Within DFT-PBEsol, Zr9Si15Ge2C22 (P3, No. 143) (close pair) is found to have a shortest Ge···Ge pair distance d_min of 3.281 Å.

Within DFT-HSE06, NiCu2Si (I-4m2, No. 119) is found to have a density of states N(E) averaged over approximately EF ± 0.4 eV of 0.297 states/eV per atom.

Within mBEEF, the (001) surface of MgY2Se3 (I4/mmm) (8.6 Å film) is found to have a density of states N(E) averaged over approximately EF ± 0.2 eV of 0.559 states/eV per atom.

Within optB86b-vdW, the (10-10) face of MnAl6Si2 (P-62m, No. 189) (5.9 Å film) (remark: doubtful) is found to have a DOS spin polarization near EF of 1.85 %.

Neutral V_Te (site 2 of 2) in Pb5HgTe6 (C2/m, No. 12) (36-atom cell, from the pure elements) was studied in DFT-r2SCAN (remark: doubtful: the cell's symmetry or starting geometry may have kept it from a lower structure), where its defect formation energy equals 1.4 eV.

Fe_Mn in MnSe (I-4m2, No. 119) (1 in 16) was studied in DSH, where its calculated energy of the lowest unoccupied state relative to the highest occupied state equals 3.563 eV, its net μ_spin per cell equals 1 μB and its maximum local spin moment equals 4.630 μB.

Within DFT-PBEsol, the (101) face of tetragonal LaNbO4 (9.7 Å film) is found to have a VBM depth below vacuum of 5.3 eV.

Within DFT-HSE06, Cd substituting for Ga (site 2 of 2) in hexagonal Ga2S3 (P61) (1 in 12) is found to have a unit-cell edge length a of 6.587 Å, a c lattice constant of 18.24 Å, an average distance from the dopant site to its 4 nearest neighbors of 2.537 Å and an atomic volume change ΔΩ/Ω0 of 1.908 %.

Within DFT-PBEsol, CoCu4 (R-3m) is found to have a single-crystal elastic constant C13 of 107.8 GPa, a single-crystal elastic constant C33 of 311.9 GPa, a single-crystal elastic constant C44 of 58.05 GPa, a maximum local spin moment of 1.553 μB, a νH of 0.332 and a longitudinal wave velocity of the polycrystalline aggregate of 5.391 km s⁻¹.

Within rMS-RPBEl, a (101) film of Ca2LaAu2 (about 8 Å thick (on the ordered crystal's own axes), with Ba for the outermost Ca) is found to have a work function Φ of 2.3 eV.

orthorhombic perovskite SrZrO3 (Pnma, No. 62) was studied in DD-PBE0, where its calculated width of the largest electronic gap close to EF equals 5.930 eV and its calculated energy of the lowest unoccupied state relative to the highest occupied state equals 5.930 eV.

Within vdW-DF3-opt1, Cd_Zn in Pd8Zn2P (P4/mmm, No. 123) (1 in 8) (remark: doubtful: it includes the strain energy of another functional's geometry) is found to have a ΔE_sub of 0.2 eV.

Within DFT-PBEsol, Hf3NiGe2 (Pnma, No. 62) is found to have a lowest zone-center optical phonon frequency (negative if imaginary) of 39.26 cm⁻¹.

Within DFT-HSE06, the (11-20) face of Ru2NiCu5 (P3m1, No. 156) (3.9 Å film) (remark: doubtful) is found to have a work function Φ of 4.2 eV.

Neutral Pd_In in YPd9In2 (P4/mmm, No. 123) (24-atom cell) was studied in TM, where its density of states N(E) averaged over approximately EF ± 0.4 eV equals 0.858 states/eV per atom.

Mn substituting for Cr in L12 CrNi3 (Pm-3m) (1 in 8) was studied in LDA (VWN), where its density of states N(E) averaged over approximately EF ± 0.4 eV equals 1.214 states/eV per atom, its DOS spin polarization near EF equals 61.17 %, its net μ_spin per cell equals 17.91 μB and its maximum local spin moment equals 3.205 μB.

Within DFT-r2SCAN, Ag_Fe (next to 8 Fe) in Fe9PtNi2 (P4/mmm, No. 123) (1 in 18) (remark: doubtful: it includes the strain energy of another functional's geometry) is found to have a ΔE_sub of 2.3 eV.

Within rev-vdW-DF2, neutral V_Ta (site 2 of 3) in ordered Ta1.5Nb1.5WC2 (P3m1, No. 156) (48-atom cell, from the pure elements) (remark: doubtful: it includes the strain energy of another functional's geometry) is found to have a defect formation energy of 4.7 eV.

The (010) surface of CuBSSe (Cc) (3.6 Å film) was studied in DFT-r2SCAN, where its surface energy γ equals 0.2 J/m2.

Within MS0, the (010) face of Hf2NiP (P21/m, No. 11) (3.6 Å film) is found to have a work function Φ of 3.6 eV.

The (110) face of Mn4FePtNi4 (P4/m, No. 83) (9.4 Å film) was studied in DFT-HSE06, where its calculated VBM–CBM gap equals 0.0 eV.

Nb_Sc in thortveitite-type Sc2Si2O7 (1 in 6) was studied in DFT-r2SCAN, where its ΔE_sub equals 4.8 eV.

Within rev-vdW-DF2, a (110) surface slab of W2PtPd3 (about 9 Å thick (on the ordered crystal's own axes), with Ag for the outermost Pd) is found to have a work function Φ of 5.2 eV.

Within MACE-MPA-0 (machine-learned potential), neutral V_Zr (site 3 of 4) in Hf4Zr4CN7 (Cm, No. 8) (48-atom cell, from the pure elements) is found to have a defect formation energy of 2.6 eV.

The (001) face of ferropseudobrookite (FeTi2O5) (15.0 Å film) was studied in DFT-HSE06, where its VBM depth below vacuum equals 5.0 eV.

Se_O (next to 2 Al and 1 Ti) in Al4TiGeO10 (Amm2, No. 38) (1 in 30) was studied in DFT-HSE06, where its unit-cell edge length a equals 9.981 Å, its b-axis lattice constant equals 3.464 Å, its c lattice constant equals 9.681 Å, its average distance from the dopant site to its 3 nearest neighbors equals 2.358 Å and its atomic volume change ΔΩ/Ω0 equals 4.865 %.

A neutral Mn vacancy in SrMnNiGe2 (I-4m2) (25-atom cell, from the pure elements) was studied in MACE-MPA-0 (machine-learned potential), where its defect formation energy equals 0.4 eV.

Within DFT-r2SCAN, Ag_Mg in Mg2Pb2SnS5 (C2/m, No. 12) (1 in 6) is found to have a unit-cell edge length a of 6.829 Å, a b-axis lattice constant of 3.943 Å, a c lattice constant of 16.86 Å, an average distance from the dopant site to its 6 nearest neighbors of 2.814 Å and an atomic volume change ΔΩ/Ω0 of -0.307 %.

Within PET-OMat-S (machine-learned potential), S_P (site 2 of 5) in In6P5As (Pm, No. 6) (1 in 10) is found to have a ΔE_sub of -0.4 eV.

Within DFT-HSE06, Hf_Nb (site 2 of 2) in TaNb2WP4 (Pmm2, No. 25) (1 in 8) is found to have a ΔE_sub of -0.2 eV.

Within rev-vdW-DF2, a free-standing 2D crystal of Au2SbF8 (C2/m, No. 12) (1 layer) is found to have a formation energy of -1.4 eV per atom.

The (100) face of La2PtPd2 (Immm, No. 71) (12.4 Å film) was studied in HSEsol (remark: doubtful), where its density of states N(E) averaged over approximately EF ± 0.2 eV equals 0.438 states/eV per atom.